Crystal & Symmetry & Theory & Remark & Formation energy [eV/atom] \\
\hline
FeGaIn & No. 47 & DFT-PBEsol & - & -0.04 \\
Zn$_3$SiSe$_2$F$_6$ & No. 164 & DFT (LDA) & doubtful: it includes the strain energy of another functional's geometry & -2.03 \\
VIn$_4$ & No. 229 & DFT-r2SCAN & - & -0.02 \\
V$_2$WMn$_2$ & No. 166 & MACE-MPA-0 (machine-learned potential) & - & -0.12 \\